First-principles data

tetragonal ordered Sc₀.₅Ga₀.₂₅Al₀.₂₅N (space group #82); MACE-MPA-0 (machine-learned potential); lowest zone-center optical phonon frequency (negative if imaginary): 196.5 cm⁻¹
LaNi2Sb2 (space group I4/mmm); r²SCAN; lowest zone-center optical phonon frequency (negative if imaginary): -53.38 cm⁻¹
tetragonal intermetallic FeNi₄In₅ (space group #123); SevenNet-l3i5 (machine-learned potential); lowest zone-center optical phonon frequency (negative if imaginary): 39.73 cm⁻¹
monoclinic Ag₂CdSnSe₃Te (space group #8); MACE-MPA-0+D3(BJ) (machine-learned potential); lowest zone-center optical phonon frequency (negative if imaginary): 24.60 cm⁻¹
trigonal Mn₂GeI₆ (space group #162); r²SCAN+rVV10; lowest zone-center optical phonon frequency (negative if imaginary): 52.01 cm⁻¹
orthorhombic rubidium platinum sulfide (Rb₂Pt₃S₄) (space group #69), (001) biaxial strain, ε_∥ = -3%, ε_⊥ = 0; PBEsol; lowest zone-center optical phonon frequency (negative if imaginary): 61.02 cm⁻¹; mean clamped-ion dielectric constant: 6.723; directionally averaged long-wavelength refractive index: 2.593
C10H18Br2N4S2Sn (space group P-1); r²SCAN+D3(BJ) (remark: doubtful: the cells may differ in a second way, such as a distortion that only some of them made, so their differences needn't come from the stated change); lowest zone-center optical phonon frequency (negative if imaginary): -77.34 cm⁻¹
hexagonal silver carbide (Ag₃C) (space group #182); PBEsol; lowest zone-center optical phonon frequency (negative if imaginary): 53.23 cm⁻¹; R at 589 nm: 49.93 %; refractive index at 589 nm: 2.702; k at 589 nm: 2.807; refractive index at 193 nm: 1.426; k at 193 nm: 1.466
monoclinic titanium platinum cobalt silicide (TiPtCo₂Si₄) (space group #6); MACE-MPA-0 (machine-learned potential); lowest zone-center optical phonon frequency (negative if imaginary): 95.14 cm⁻¹
NiSnCl6 (space group R-3); SevenNet-0 (machine-learned potential); lowest zone-center optical phonon frequency (negative if imaginary): 90.05 cm⁻¹
tetragonal intermetallic Mn₄Co₃Ni (space group #139); rVV10; lowest zone-center optical phonon frequency (negative if imaginary): 190.7 cm⁻¹
orthorhombic intermetallic La₃Pd₄Cd₄ (space group #71); SevenNet-0 (machine-learned potential); lowest zone-center optical phonon frequency (negative if imaginary): 37.73 cm⁻¹
orthorhombic intermetallic Mn₂Fe₃Sn₃ (space group #47); MACE-MPA-0 (machine-learned potential); lowest zone-center optical phonon frequency (negative if imaginary): 45.55 cm⁻¹
C10H20N6NiO8S2 (space group P-1), at 1 GPa; rVV10; lowest zone-center optical phonon frequency (negative if imaginary): 71.23 cm⁻¹
cubic intermetallic ZnPtSn (space group #216); PBEsol; lowest zone-center optical phonon frequency (negative if imaginary): 139.8 cm⁻¹
tetragonal intermetallic Mo₂Ag₂CoAl₃ (space group #99); HSE06 (remark: doubtful); lowest zone-center optical phonon frequency (negative if imaginary): 89.99 cm⁻¹
CH3SiNO (space group Pnma), at 2 GPa; HSE06+D3(BJ); lowest zone-center optical phonon frequency (negative if imaginary): 64.40 cm⁻¹
Fe3GaTl2 (space group P4/mmm); LDA; lowest zone-center optical phonon frequency (negative if imaginary): 62.66 cm⁻¹
rhombohedral strontium scandium oxide (Sr₃Sc₄O₉) (space group #146); rigid-ion Morse (force field) (remark: doubtful); lowest zone-center optical phonon frequency (negative if imaginary): 16.43 cm⁻¹
La4PTe3 (space group Cmmm); PET-MAD-S 1.6 (machine-learned potential); lowest zone-center optical phonon frequency (negative if imaginary): 56.88 cm⁻¹
orthorhombic intermetallic Mn₂Cd₅Ga (space group #55); PET-OMat-S (machine-learned potential); lowest zone-center optical phonon frequency (negative if imaginary): 32.02 cm⁻¹
rhombohedral In₄GaN₄Bi (space group #160); SevenNet-0 (machine-learned potential); lowest zone-center optical phonon frequency (negative if imaginary): 22.24 cm⁻¹
hexagonal Lu₂AsTe (space group #194); PBEsol; lowest zone-center optical phonon frequency (negative if imaginary): 58.14 cm⁻¹
orthorhombic Cd₂SnSeTe₂ (space group #71); PBEsol; lowest zone-center optical phonon frequency (negative if imaginary): 50.24 cm⁻¹
α-quartz silicon(IV) oxide; PBEsol; lowest zone-center optical phonon frequency (negative if imaginary): 121.5 cm⁻¹; mean clamped-ion dielectric constant: 2.481; directionally averaged long-wavelength refractive index: 1.575; optical anisotropy Δn (n_e − n_o): 0.010; vs experimental value: electronic permittivity 2.4 (α-quartz), refractive index 1.553 (quartz, at 589.3 nm, 293 K), size of the birefringence 0.009 (quartz, approximate value)
orthorhombic intermetallic RuCu₂ (space group #63); MACE-MPA-0 (machine-learned potential); lowest zone-center optical phonon frequency (negative if imaginary): 112.4 cm⁻¹
triclinic C₆H₁₄Fe₂N₄O₄Te₂ (space group #2); PET-OMat-S+D3(BJ) (machine-learned potential); lowest zone-center optical phonon frequency (negative if imaginary): 57.12 cm⁻¹
tetragonal intermetallic Ta₃Ir₂ (space group #123); PET-OMAD-S (machine-learned potential); lowest zone-center optical phonon frequency (negative if imaginary): 34.02 cm⁻¹
cubic cesium sodium arsenide (CsNa₂As) (space group #225); PBEsol; lowest zone-center optical phonon frequency (negative if imaginary): 62.13 cm⁻¹; optical anisotropy Δn (n_e − n_o): 0.000
monoclinic intermetallic Nb₂Ni₇ (space group #12); MACE-MPA-0 (machine-learned potential); lowest zone-center optical phonon frequency (negative if imaginary): -40.95 cm⁻¹
trigonal scandium hafnium nitride (Sc₂HfN₃) (space group #164); PET-OMAD-S (machine-learned potential); lowest zone-center optical phonon frequency (negative if imaginary): 142.3 cm⁻¹
orthorhombic iron lead germanide (FePbGe) (space group #46); MACE-MPA-0 (machine-learned potential); lowest zone-center optical phonon frequency (negative if imaginary): 61.32 cm⁻¹